Relaxed structures from a DFT study of Cl on Se's site beside a vacancy of Se across the layer in free-standing monolayer 2H-MoSe2

They can include metastable forms and reference structures, such as a clean host or a free molecule. Learned potentials proposed many of the starting structures, and made any amorphous part.

A slab (ClMo36Se70, charge -1), relaxed in r2SCAN+rVV10:
107
Lattice="19.822 0 0 -9.911 17.1663 0 0 0 19" pbc="T T F"
Se 3.215 1.857 7.827
Se 6.575 1.897 7.81
Se 9.913 1.903 7.795
Se 13.251 1.913 7.818
Se 4.909 4.735 7.807
Se 8.242 4.759 7.783
Se 11.565 4.766 7.792
Se 14.881 4.76 7.83
Se -3.291 7.594 7.818
Se -0.01 7.568 7.83
Se 3.27 7.577 7.8
Se 6.588 7.619 7.78
Se 9.905 7.633 7.777
Se 13.218 7.628 7.792
Se -4.952 10.491 7.796
Se -1.648 10.468 7.805
Se 1.65 10.469 7.798
Se 4.953 10.491 7.785
Se 8.258 10.511 7.78
Se 11.562 10.509 7.783
Se -3.301 13.35 7.804
Se 0.008 13.346 7.799
Se -6.615 13.384 7.81
Se 3.321 13.363 7.798
Se 6.635 13.406 7.799
Se 9.916 13.407 7.807
Se -4.964 16.217 7.83
Se -1.649 16.21 7.804
Se 1.673 16.219 7.804
Se -8.261 16.314 7.827
Se 5.003 16.251 7.829
Se 16.632 1.948 7.888
Se -1.631 4.649 7.888
Se 1.564 4.58 7.909
Se 8.377 16.381 7.908
Mo 8.249 2.856 9.446
Mo 6.589 5.709 9.44
Mo 9.899 5.723 9.436
Mo 4.938 8.57 9.437
Mo 8.249 8.589 9.428
Mo 11.556 8.592 9.436
Mo 3.306 11.442 9.443
Mo -6.609 11.455 9.447
Mo 6.609 11.465 9.437
Mo 9.912 11.466 9.44
Mo 13.23 0.005 9.472
Mo 16.527 0.056 9.52
Mo 4.925 2.84 9.48
Mo 11.564 2.862 9.452
Mo 14.876 2.872 9.505
Mo -0.045 5.685 9.521
Mo 3.276 5.679 9.478
Mo 13.206 5.727 9.458
Mo 16.513 5.708 9.505
Mo -4.956 8.581 9.453
Mo -1.649 8.567 9.473
Mo 1.643 8.559 9.461
Mo -3.298 11.438 9.454
Mo 0.004 11.435 9.453
Mo -8.257 14.342 9.48
Mo -4.946 14.303 9.47
Mo -1.643 14.3 9.457
Mo 1.661 14.305 9.453
Mo 4.971 14.324 9.46
Mo 8.282 14.349 9.477
Mo -6.595 17.159 9.523
Mo -3.298 17.159 9.47
Mo 0.008 17.164 9.454
Mo 0.177 0.166 9.561
Mo 1.596 2.623 9.561
Mo -1.628 2.848 9.648
Se 6.61 1.907 11.117
Se 9.907 1.909 11.103
Se 13.199 1.913 11.128
Se 1.641 4.682 11.132
Se 4.946 4.76 11.115
Se 8.248 4.77 11.094
Se 11.544 4.774 11.102
Se 14.837 4.785 11.146
Se -3.317 7.64 11.129
Se 0.002 7.621 11.143
Se 3.297 7.607 11.11
Se 6.598 7.628 11.086
Se 9.898 7.636 11.085
Se 13.2 7.642 11.102
Se -4.96 10.493 11.104
Se -1.647 10.486 11.114
Se 1.66 10.482 11.104
Se 4.96 10.487 11.089
Se 8.256 10.499 11.085
Se 11.555 10.499 11.094
Se -6.607 13.349 11.117
Se -3.29 13.34 11.116
Se 0.012 13.344 11.109
Se 3.315 13.348 11.104
Se 6.622 13.368 11.109
Se 9.912 13.363 11.114
Se -4.922 16.193 11.149
Se -1.635 16.206 11.116
Se 1.658 16.21 11.114
Se 4.963 16.215 11.141
Se 8.327 16.264 11.132
Cl -0.038 1.928 11.223
Se 3.319 1.894 11.198
Se 16.481 1.921 11.212
Se -1.683 4.793 11.213
Se -8.241 16.205 11.198

A slab (ClMo36Se70, charge -1), relaxed in HSE06:
107
Lattice="19.6876 0 0 -9.8438 17.05 0 0 0 19" pbc="T T F"
Se 3.192 1.841 7.842
Se 6.529 1.884 7.823
Se 9.845 1.891 7.807
Se 13.162 1.901 7.83
Se 4.878 4.704 7.817
Se 8.188 4.726 7.794
Se 11.488 4.733 7.803
Se 14.781 4.727 7.842
Se -3.269 7.542 7.831
Se -0.01 7.517 7.841
Se 3.249 7.526 7.811
Se 6.545 7.568 7.791
Se 9.839 7.581 7.787
Se 13.129 7.576 7.803
Se -4.918 10.42 7.807
Se -1.637 10.397 7.816
Se 1.639 10.398 7.809
Se 4.921 10.42 7.795
Se 8.203 10.439 7.79
Se 11.485 10.438 7.794
Se -6.571 13.295 7.822
Se -3.279 13.26 7.816
Se 0.007 13.256 7.81
Se 3.298 13.273 7.809
Se 6.591 13.315 7.811
Se 9.849 13.315 7.817
Se -4.931 16.108 7.845
Se -1.639 16.101 7.816
Se 1.661 16.11 7.815
Se 4.968 16.141 7.841
Se -8.202 16.208 7.842
Se 16.518 1.935 7.901
Se -1.621 4.617 7.903
Se 1.556 4.551 7.924
Se 8.32 16.269 7.923
Mo 6.546 5.671 9.444
Mo 9.833 5.684 9.439
Mo 4.907 8.512 9.44
Mo 8.194 8.53 9.432
Mo 11.478 8.534 9.439
Mo 3.285 11.364 9.447
Mo 6.566 11.386 9.44
Mo 9.846 11.387 9.443
Mo 13.139 0.004 9.476
Mo 16.414 0.052 9.526
Mo 4.891 2.823 9.485
Mo 8.194 2.838 9.451
Mo 11.485 2.843 9.457
Mo 14.775 2.853 9.51
Mo -0.041 5.649 9.526
Mo 3.258 5.64 9.482
Mo 13.117 5.688 9.462
Mo 16.4 5.669 9.51
Mo -4.923 8.524 9.457
Mo -1.638 8.51 9.477
Mo 1.632 8.502 9.465
Mo -6.564 11.377 9.451
Mo -3.276 11.361 9.459
Mo 0.004 11.358 9.457
Mo -8.203 14.245 9.484
Mo -4.913 14.207 9.476
Mo -1.632 14.203 9.462
Mo 1.65 14.208 9.457
Mo 4.937 14.227 9.464
Mo 8.229 14.25 9.481
Mo -6.548 17.042 9.533
Mo -3.275 17.043 9.476
Mo 0.007 17.048 9.459
Mo 0.176 0.16 9.572
Mo 1.591 2.609 9.572
Mo -1.621 2.827 9.658
Se 6.565 1.896 11.114
Se 9.839 1.897 11.101
Se 13.108 1.9 11.126
Se 1.631 4.656 11.133
Se 4.915 4.73 11.112
Se 8.193 4.739 11.091
Se 11.466 4.743 11.099
Se 14.736 4.753 11.143
Se -3.295 7.589 11.126
Se 0.002 7.572 11.139
Se 3.277 7.557 11.106
Se 6.555 7.576 11.082
Se 9.832 7.585 11.082
Se 13.11 7.59 11.099
Se -4.927 10.422 11.101
Se -1.636 10.416 11.111
Se 1.649 10.411 11.101
Se 4.928 10.416 11.085
Se 8.201 10.427 11.082
Se 11.477 10.427 11.091
Se -3.268 13.249 11.114
Se -6.563 13.258 11.114
Se 0.012 13.254 11.106
Se 3.292 13.257 11.1
Se 6.578 13.276 11.106
Se 9.845 13.27 11.111
Se -4.886 16.081 11.15
Se -1.623 16.097 11.114
Se 1.646 16.1 11.111
Se 4.927 16.103 11.139
Se 8.267 16.152 11.132
Cl -0.033 1.913 11.213
Se 3.3 1.883 11.199
Se 16.364 1.903 11.211
Se -1.67 4.766 11.211
Se -8.185 16.092 11.198

A slab (ClMo36Se70, charge -1), relaxed in HSE06:
107
Lattice="19.6876 0 0 -9.8438 17.05 0 0 0 19" pbc="T T F"
Se 6.531 1.891 7.823
Se 9.845 1.893 7.807
Se 13.16 1.898 7.828
Se 4.884 4.712 7.831
Se 8.189 4.731 7.802
Se 11.489 4.734 7.805
Se 14.786 4.724 7.84
Se -3.267 7.545 7.828
Se -0.007 7.531 7.844
Se 3.256 7.533 7.825
Se 6.548 7.57 7.802
Se 9.839 7.58 7.796
Se 13.129 7.575 7.805
Se -4.92 10.419 7.807
Se -1.638 10.403 7.814
Se 1.64 10.403 7.813
Se 4.921 10.42 7.807
Se 8.202 10.436 7.803
Se 11.481 10.434 7.802
Se -6.576 13.29 7.823
Se -3.284 13.263 7.812
Se 0.005 13.258 7.809
Se 3.295 13.27 7.814
Se 6.588 13.305 7.826
Se 9.845 13.306 7.832
Se -4.941 16.114 7.842
Se -1.644 16.104 7.812
Se 1.655 16.108 7.814
Se 4.958 16.131 7.845
Se 3.188 1.877 7.868
Se 16.515 1.921 7.893
Se -1.609 4.627 7.894
Se 1.569 4.599 7.911
Se -8.235 16.192 7.868
Se 8.285 16.233 7.911
Mo 9.837 5.683 9.446
Mo 8.197 8.528 9.444
Mo 11.481 8.53 9.446
Mo 3.279 0.001 9.523
Mo 13.131 0.002 9.476
Mo 16.409 0.038 9.527
Mo 4.9 2.829 9.493
Mo 8.196 2.839 9.454
Mo 11.487 2.842 9.457
Mo 14.778 2.846 9.505
Mo -0.031 5.661 9.526
Mo 3.26 5.651 9.496
Mo 6.55 5.676 9.456
Mo 13.121 5.685 9.462
Mo 16.409 5.67 9.505
Mo -4.921 8.522 9.457
Mo -1.64 8.518 9.476
Mo 1.633 8.511 9.472
Mo 4.911 8.516 9.454
Mo -6.564 11.373 9.454
Mo -3.279 11.364 9.457
Mo 0.001 11.362 9.458
Mo 3.282 11.366 9.455
Mo 6.565 11.38 9.454
Mo 9.844 11.381 9.456
Mo -8.203 14.233 9.493
Mo -4.918 14.208 9.472
Mo -1.637 14.206 9.458
Mo 1.645 14.209 9.458
Mo 4.93 14.221 9.472
Mo 8.221 14.243 9.496
Mo -3.279 17.046 9.472
Mo 0.003 17.048 9.457
Mo 0.08 0.084 9.598
Mo 1.607 2.73 9.598
Mo -1.614 2.825 9.635
Se 6.571 1.893 11.118
Se 9.842 1.896 11.102
Se 13.112 1.898 11.124
Se 4.922 4.733 11.125
Se 8.199 4.737 11.099
Se 11.473 4.739 11.101
Se 14.745 4.748 11.136
Se -3.291 7.587 11.124
Se -0.003 7.584 11.14
Se 3.278 7.569 11.117
Se 6.559 7.578 11.097
Se 9.837 7.581 11.091
Se 13.116 7.585 11.102
Se -4.924 10.42 11.101
Se -1.64 10.422 11.111
Se 1.643 10.418 11.108
Se 4.924 10.418 11.098
Se 8.201 10.422 11.097
Se 11.482 10.422 11.099
Se -6.557 13.254 11.118
Se -3.272 13.254 11.11
Se 0.005 13.258 11.106
Se 3.283 13.259 11.108
Se 6.568 13.268 11.117
Se 9.846 13.262 11.125
Se -4.897 16.088 11.136
Se -1.63 16.098 11.11
Se 1.638 16.101 11.111
Se 4.914 16.102 11.14
Cl -0.009 1.9 11.178
Se 3.307 1.882 11.199
Se 16.373 1.901 11.204
Se 1.63 4.713 11.175
Se -1.663 4.76 11.204
Se -8.18 16.086 11.199
Se 8.218 16.124 11.176

A slab (ClMo36Se70, charge -2, net moment 1 μB), relaxed in r2SCAN+rVV10:
107
Lattice="19.822 0 0 -9.911 17.1663 0 0 0 19" pbc="T T F"
Se 3.239 1.87 7.814
Se 6.58 1.897 7.811
Se 9.915 1.903 7.792
Se 13.251 1.908 7.814
Se 4.91 4.742 7.816
Se 8.242 4.762 7.785
Se 11.567 4.766 7.79
Se 14.885 4.757 7.83
Se -3.289 7.604 7.816
Se -0.006 7.574 7.831
Se 3.269 7.573 7.807
Se 6.589 7.622 7.786
Se 9.905 7.635 7.78
Se 13.219 7.63 7.791
Se -4.954 10.498 7.795
Se -1.647 10.47 7.801
Se 1.65 10.467 7.8
Se 4.949 10.486 7.79
Se 8.257 10.513 7.786
Se 11.559 10.515 7.788
Se 0.008 13.344 7.796
Se -6.621 13.398 7.813
Se -3.298 13.35 7.798
Se 3.316 13.356 7.797
Se 6.625 13.395 7.806
Se 9.911 13.414 7.815
Se -4.959 16.218 7.826
Se -1.647 16.209 7.797
Se 1.669 16.214 7.799
Se 4.993 16.241 7.831
Se 16.629 1.934 7.882
Se 1.565 4.566 7.935
Se -1.631 4.664 7.879
Se -8.283 16.337 7.863
Se 8.341 16.349 7.89
Mo 8.256 2.858 9.445
Mo 11.567 2.861 9.448
Mo 6.592 5.713 9.445
Mo 9.902 5.723 9.435
Mo -4.957 8.586 9.45
Mo 4.937 8.568 9.443
Mo 8.251 8.59 9.433
Mo 11.558 8.592 9.436
Mo 3.303 11.44 9.447
Mo -6.61 11.463 9.446
Mo 6.603 11.457 9.443
Mo 9.908 11.471 9.446
Mo 0.008 17.161 9.449
Mo 3.354 0.026 9.52
Mo 16.519 0.039 9.519
Mo 4.932 2.843 9.483
Mo 14.877 2.864 9.5
Mo -0.055 5.697 9.522
Mo 3.278 5.68 9.487
Mo 13.209 5.726 9.455
Mo 16.515 5.716 9.5
Mo -1.645 8.574 9.471
Mo 1.642 8.563 9.465
Mo -3.295 11.441 9.451
Mo 0.002 11.435 9.452
Mo -8.266 14.349 9.484
Mo -4.936 14.305 9.467
Mo -1.641 14.299 9.453
Mo 1.658 14.302 9.451
Mo 4.959 14.316 9.463
Mo 8.266 14.341 9.485
Mo -3.291 17.15 9.466
Mo 3.31 17.164 9.468
Mo 0.057 0.137 9.576
Mo 1.654 2.609 9.584
Mo -1.65 2.868 9.637
Se 6.62 1.904 11.113
Se 9.911 1.908 11.099
Se 13.2 1.909 11.123
Se 1.635 4.676 11.134
Se 4.951 4.762 11.12
Se 8.252 4.77 11.094
Se 11.549 4.773 11.098
Se 14.842 4.783 11.138
Se -3.317 7.646 11.124
Se -0.001 7.628 11.144
Se 3.294 7.607 11.116
Se 6.601 7.629 11.09
Se 9.902 7.636 11.086
Se 13.203 7.641 11.099
Se -4.96 10.499 11.099
Se -1.649 10.489 11.113
Se 1.656 10.483 11.106
Se 4.954 10.483 11.094
Se 8.255 10.499 11.091
Se 11.557 10.502 11.093
Se -3.286 13.34 11.113
Se 0.009 13.344 11.106
Se 3.306 13.345 11.107
Se -6.607 13.363 11.114
Se 6.609 13.358 11.115
Se 9.91 13.369 11.12
Se -4.914 16.192 11.146
Se -1.632 16.204 11.113
Se 1.653 16.207 11.111
Se 4.949 16.21 11.139
Cl -0.045 1.931 11.201
Se 3.358 1.887 11.22
Se 16.479 1.915 11.209
Se -1.687 4.804 11.214
Se -8.237 16.227 11.18
Se 8.279 16.241 11.164

A slab (ClMo36Se70, charge -2, net moment 3 μB), relaxed in r2SCAN+rVV10:
107
Lattice="19.822 0 0 -9.911 17.1663 0 0 0 19" pbc="T T F"
Se 6.562 1.906 7.823
Se 9.912 1.906 7.803
Se 13.26 1.907 7.822
Se 4.918 4.746 7.835
Se 14.903 4.746 7.834
Se 8.247 4.761 7.798
Se 11.575 4.761 7.797
Se -3.283 7.59 7.821
Se 0 7.582 7.843
Se 3.283 7.59 7.821
Se 6.594 7.62 7.799
Se 9.911 7.627 7.789
Se 13.227 7.621 7.797
Se -4.955 10.488 7.802
Se -1.651 10.475 7.808
Se 1.65 10.474 7.809
Se 4.955 10.489 7.802
Se 8.26 10.505 7.799
Se 11.562 10.504 7.799
Se 0.001 13.349 7.804
Se -6.631 13.389 7.823
Se -3.316 13.358 7.809
Se 3.316 13.359 7.809
Se 6.63 13.388 7.822
Se 9.911 13.393 7.834
Se -4.993 16.232 7.842
Se -1.664 16.218 7.809
Se 1.665 16.217 7.808
Se 4.995 16.233 7.843
Se 3.181 1.912 7.887
Se 16.641 1.914 7.889
Se 1.596 4.649 7.895
Se -1.597 4.653 7.89
Se -8.328 16.318 7.892
Se 8.33 16.32 7.894
Mo 9.911 5.718 9.443
Mo 8.258 8.582 9.444
Mo 11.565 8.582 9.443
Mo 3.286 0.012 9.531
Mo 6.598 -0.001 9.475
Mo 13.224 0 9.475
Mo 16.538 0.015 9.531
Mo 4.925 2.854 9.503
Mo 8.247 2.856 9.455
Mo 11.576 2.858 9.455
Mo 14.895 2.854 9.504
Mo -3.284 5.702 9.503
Mo -0.003 5.693 9.53
Mo 3.285 5.701 9.504
Mo 6.598 5.714 9.459
Mo 13.223 5.715 9.458
Mo -4.947 8.573 9.455
Mo -1.651 8.573 9.474
Mo 1.651 8.571 9.475
Mo 4.946 8.575 9.455
Mo -3.303 11.442 9.456
Mo -0.001 11.44 9.458
Mo 3.304 11.442 9.456
Mo -6.608 11.454 9.455
Mo 6.607 11.454 9.455
Mo 9.912 11.455 9.459
Mo -8.271 14.333 9.503
Mo -4.962 14.311 9.475
Mo -1.653 14.305 9.458
Mo 1.653 14.305 9.458
Mo 4.964 14.311 9.475
Mo 8.27 14.331 9.503
Mo 0.001 17.164 9.456
Mo 0.003 0.081 9.617
Mo -1.59 2.821 9.619
Mo 1.588 2.811 9.617
Se 6.609 1.907 11.127
Se 9.912 1.908 11.103
Se 13.211 1.907 11.128
Se 4.96 4.77 11.137
Se 8.262 4.767 11.103
Se 11.56 4.768 11.103
Se 14.861 4.771 11.137
Se -3.307 7.632 11.128
Se 0 7.636 11.144
Se 3.307 7.631 11.13
Se 6.607 7.629 11.102
Se 9.911 7.627 11.094
Se 13.214 7.63 11.103
Se -4.957 10.487 11.104
Se -1.653 10.493 11.114
Se 1.652 10.492 11.114
Se 4.957 10.487 11.106
Se 8.258 10.488 11.102
Se 11.564 10.487 11.102
Se -6.608 13.348 11.127
Se -3.301 13.346 11.114
Se 0 13.349 11.109
Se 3.301 13.348 11.114
Se 6.607 13.347 11.128
Se 9.911 13.344 11.138
Se -4.945 16.204 11.147
Se -1.647 16.211 11.114
Se 1.647 16.21 11.114
Se 4.947 16.206 11.146
Cl -0.003 1.91 11.211
Se 3.311 1.905 11.206
Se 16.509 1.908 11.208
Se -1.657 4.773 11.205
Se 1.654 4.768 11.201
Se -8.255 16.208 11.203
Se 8.258 16.209 11.202

A slab (ClMo36Se70, charge -2, net moment 1 μB), relaxed in r2SCAN+rVV10:
107
Lattice="19.822 0 0 -9.911 17.1663 0 0 0 19" pbc="T T F"
Se 3.215 1.863 7.837
Se 6.571 1.895 7.817
Se 9.91 1.902 7.799
Se 13.246 1.907 7.82
Se 4.905 4.738 7.819
Se 8.239 4.76 7.791
Se 11.565 4.765 7.796
Se 14.883 4.758 7.835
Se -3.288 7.6 7.819
Se -0.007 7.578 7.834
Se 3.271 7.583 7.809
Se 6.587 7.62 7.79
Se 9.903 7.633 7.784
Se 13.218 7.628 7.796
Se -4.952 10.492 7.799
Se -1.646 10.472 7.805
Se 1.651 10.472 7.803
Se 4.953 10.492 7.794
Se 8.256 10.511 7.79
Se 11.56 10.511 7.791
Se -3.297 13.349 7.803
Se 0.009 13.346 7.801
Se -6.615 13.386 7.817
Se 3.32 13.361 7.804
Se 6.632 13.403 7.81
Se 9.911 13.409 7.819
Se -4.962 16.215 7.833
Se -1.647 16.207 7.803
Se 1.671 16.216 7.805
Se 4.997 16.244 7.835
Se -8.264 16.305 7.831
Se 16.622 1.941 7.885
Se 1.569 4.595 7.919
Se -1.629 4.66 7.885
Se 8.373 16.374 7.923
Mo 6.586 5.711 9.449
Mo 9.9 5.722 9.44
Mo 4.939 8.574 9.446
Mo 8.249 8.588 9.437
Mo 11.557 8.591 9.44
Mo -6.608 11.454 9.45
Mo 6.607 11.463 9.446
Mo 9.91 11.466 9.449
Mo 16.514 0.055 9.524
Mo 4.921 2.841 9.487
Mo 8.249 2.855 9.45
Mo 11.562 2.86 9.454
Mo 14.872 2.865 9.505
Mo -0.049 5.698 9.523
Mo 3.277 5.69 9.489
Mo 13.207 5.726 9.46
Mo 16.517 5.714 9.504
Mo -4.955 8.582 9.454
Mo -1.646 8.576 9.474
Mo 1.643 8.568 9.468
Mo -3.295 11.44 9.455
Mo 0.004 11.437 9.457
Mo 3.304 11.444 9.451
Mo -8.259 14.342 9.487
Mo -4.935 14.302 9.472
Mo -1.641 14.298 9.458
Mo 1.66 14.305 9.457
Mo 4.965 14.321 9.468
Mo 8.275 14.344 9.489
Mo -6.59 17.149 9.525
Mo -3.291 17.149 9.472
Mo 0.007 17.16 9.455
Mo 3.313 17.164 9.475
Mo 0.17 0.133 9.58
Mo 1.611 2.66 9.579
Mo 18.164 2.864 9.643
Se 6.608 1.903 11.117
Se 9.906 1.907 11.104
Se 13.196 1.909 11.129
Se 1.635 4.701 11.146
Se 4.943 4.76 11.122
Se 8.248 4.768 11.098
Se 11.547 4.773 11.103
Se 14.84 4.783 11.143
Se -3.315 7.643 11.129
Se -0.001 7.63 11.145
Se 3.296 7.615 11.12
Se 6.598 7.628 11.094
Se 9.9 7.635 11.091
Se 13.202 7.64 11.103
Se -4.958 10.493 11.104
Se -1.647 10.49 11.117
Se 1.658 10.487 11.11
Se 4.958 10.489 11.098
Se 8.255 10.498 11.094
Se 11.557 10.499 11.098
Se -3.286 13.338 11.118
Se 0.011 13.345 11.112
Se 3.31 13.348 11.111
Se -6.603 13.35 11.117
Se 6.617 13.366 11.12
Se 9.912 13.364 11.122
Se -4.917 16.189 11.149
Se -1.632 16.203 11.118
Se 1.654 16.208 11.117
Se 4.955 16.213 11.146
Se 8.314 16.263 11.143
Cl -0.045 1.933 11.203
Se 3.33 1.883 11.206
Se 16.473 1.919 11.216
Se -1.684 4.801 11.215
Se -8.223 16.196 11.21

A slab (ClMo36Se70, charge -1, net moment 2 μB), relaxed in HSE06:
107
Lattice="19.6876 0 0 -9.8438 17.05 0 0 0 19" pbc="T T F"
Se 6.524 1.895 7.83
Se 9.844 1.893 7.811
Se 13.165 1.895 7.83
Se 4.891 4.718 7.84
Se 8.193 4.731 7.808
Se 11.496 4.731 7.808
Se 14.799 4.717 7.84
Se -3.262 7.543 7.83
Se 0.001 7.54 7.846
Se 3.264 7.543 7.83
Se 6.554 7.57 7.809
Se 9.845 7.577 7.802
Se 13.136 7.57 7.808
Se -4.921 10.419 7.811
Se -1.639 10.407 7.816
Se 1.64 10.407 7.816
Se 4.922 10.419 7.811
Se 8.205 10.431 7.809
Se 11.484 10.431 7.808
Se -6.583 13.294 7.83
Se -3.29 13.267 7.816
Se 0 13.261 7.811
Se 3.292 13.267 7.816
Se 6.584 13.294 7.83
Se 9.844 13.297 7.84
Se -4.953 16.121 7.846
Se -1.651 16.107 7.816
Se 1.652 16.107 7.816
Se 4.955 16.121 7.846
Se 3.163 1.902 7.896
Se 16.525 1.901 7.896
Se -1.587 4.629 7.896
Se 1.59 4.629 7.897
Se -8.269 16.201 7.897
Se 8.27 16.2 7.897
Mo 3.269 0.007 9.528
Mo 6.557 -0.001 9.476
Mo 9.844 -0.002 9.459
Mo 13.131 -0.001 9.477
Mo 16.42 0.006 9.527
Mo 4.899 2.838 9.503
Mo 8.197 2.839 9.46
Mo 11.492 2.839 9.46
Mo 14.79 2.838 9.503
Mo -3.266 5.664 9.503
Mo 0.001 5.668 9.527
Mo 3.268 5.665 9.503
Mo 6.557 5.679 9.464
Mo 9.845 5.681 9.451
Mo 13.133 5.679 9.464
Mo -4.916 8.519 9.46
Mo -1.637 8.52 9.476
Mo 1.638 8.52 9.476
Mo 4.917 8.519 9.46
Mo 8.202 8.526 9.451
Mo 11.487 8.525 9.451
Mo -6.564 11.374 9.46
Mo -3.28 11.367 9.459
Mo 0.001 11.365 9.461
Mo 3.281 11.367 9.46
Mo 6.565 11.374 9.46
Mo 9.845 11.374 9.464
Mo -8.212 14.23 9.503
Mo -4.924 14.213 9.476
Mo -1.641 14.209 9.461
Mo 1.642 14.208 9.461
Mo 4.925 14.213 9.477
Mo 8.213 14.229 9.504
Mo 0 0.065 9.619
Mo -1.584 2.809 9.619
Mo 1.585 2.809 9.619
Se 6.568 1.895 11.124
Se 9.844 1.895 11.105
Se 13.121 1.894 11.124
Se 4.929 4.739 11.134
Se 8.206 4.735 11.104
Se 11.483 4.735 11.104
Se 14.761 4.739 11.134
Se -3.283 7.582 11.124
Se 0.001 7.592 11.141
Se 3.285 7.582 11.124
Se 6.564 7.579 11.105
Se 9.845 7.577 11.097
Se 13.125 7.579 11.104
Se -4.922 10.419 11.104
Se -1.641 10.424 11.113
Se 1.642 10.424 11.113
Se 4.923 10.418 11.105
Se 8.203 10.417 11.105
Se 11.486 10.417 11.104
Se -6.56 13.256 11.124
Se -3.277 13.257 11.113
Se 0 13.261 11.108
Se 3.278 13.257 11.113
Se 6.561 13.256 11.125
Se 9.844 13.253 11.134
Se -4.909 16.095 11.141
Se -1.635 16.101 11.113
Se 1.636 16.1 11.113
Se 4.91 16.095 11.141
Cl 0 1.895 11.189
Se 3.295 1.891 11.197
Se 16.394 1.89 11.198
Se -1.643 4.749 11.198
Se 1.645 4.749 11.197
Se -8.193 16.093 11.198
Se 8.194 16.093 11.198

A slab (ClMo36Se70, charge -2, net moment 1 μB), relaxed in HSE06:
107
Lattice="19.6876 0 0 -9.8438 17.05 0 0 0 19" pbc="T T F"
Se 6.522 1.885 7.822
Se 9.841 1.891 7.803
Se 13.157 1.897 7.824
Se 4.869 4.707 7.828
Se 8.181 4.727 7.798
Se 11.485 4.733 7.801
Se 14.783 4.726 7.84
Se -3.267 7.55 7.824
Se -0.008 7.535 7.84
Se 3.25 7.535 7.819
Se 6.541 7.568 7.799
Se 9.835 7.581 7.791
Se 13.127 7.576 7.801
Se -4.919 10.421 7.802
Se -1.635 10.404 7.809
Se 1.641 10.405 7.808
Se 4.919 10.421 7.802
Se 8.2 10.438 7.799
Se 11.481 10.438 7.797
Se -6.573 13.294 7.823
Se -3.276 13.259 7.807
Se 0.009 13.257 7.804
Se 3.297 13.271 7.809
Se 6.586 13.309 7.818
Se 9.843 13.313 7.83
Se -4.922 16.1 7.832
Se -1.637 16.099 7.807
Se 1.659 16.107 7.809
Se 4.962 16.133 7.841
Se 3.18 1.852 7.861
Se 16.515 1.929 7.897
Se -1.612 4.635 7.89
Se 1.561 4.588 7.916
Se -8.212 16.194 7.851
Se 8.31 16.245 7.928
Mo 8.192 2.835 9.449
Mo 9.831 5.683 9.44
Mo 4.905 8.518 9.448
Mo 8.192 8.528 9.438
Mo 11.477 8.532 9.44
Mo -6.563 11.374 9.449
Mo 6.561 11.383 9.449
Mo 13.132 0 9.471
Mo 16.405 0.045 9.523
Mo 4.891 2.824 9.488
Mo 11.483 2.841 9.452
Mo 14.77 2.847 9.503
Mo -0.042 5.673 9.524
Mo 3.254 5.657 9.492
Mo 6.542 5.672 9.45
Mo 13.117 5.687 9.458
Mo 16.405 5.678 9.502
Mo -4.923 8.526 9.452
Mo -1.638 8.523 9.472
Mo 1.632 8.516 9.468
Mo -3.274 11.363 9.452
Mo 0.004 11.363 9.454
Mo 3.282 11.368 9.45
Mo 9.843 11.384 9.451
Mo -8.202 14.236 9.49
Mo -4.902 14.204 9.47
Mo -1.63 14.202 9.454
Mo 1.647 14.209 9.454
Mo 4.93 14.221 9.468
Mo 8.215 14.24 9.494
Mo -6.526 17.015 9.525
Mo -3.27 17.034 9.469
Mo 0.007 17.045 9.452
Mo 0.137 0.099 9.602
Mo 1.59 2.698 9.593
Mo -1.636 2.853 9.645
Se 6.563 1.889 11.11
Se 9.838 1.894 11.095
Se 13.106 1.897 11.12
Se 4.909 4.728 11.117
Se 8.192 4.734 11.091
Se 11.468 4.74 11.094
Se 14.741 4.751 11.132
Se -3.294 7.594 11.119
Se -0.003 7.59 11.139
Se 3.273 7.57 11.114
Se 6.553 7.575 11.089
Se 9.833 7.581 11.084
Se 13.113 7.588 11.095
Se -4.924 10.422 11.096
Se -1.637 10.423 11.107
Se 1.645 10.421 11.103
Se 4.923 10.419 11.093
Se 8.199 10.424 11.089
Se 11.481 10.425 11.092
Se -3.263 13.248 11.108
Se -6.555 13.256 11.111
Se 0.01 13.257 11.102
Se 3.285 13.259 11.103
Se 6.566 13.27 11.116
Se 9.845 13.268 11.119
Se -4.873 16.073 11.147
Se -1.621 16.094 11.107
Se 1.642 16.1 11.107
Se 4.918 16.103 11.136
Cl -0.035 1.91 11.183
Se 3.307 1.863 11.194
Se 16.362 1.902 11.204
Se 1.622 4.7 11.16
Se -1.67 4.779 11.209
Se -8.155 16.077 11.206
Se 8.235 16.136 11.157
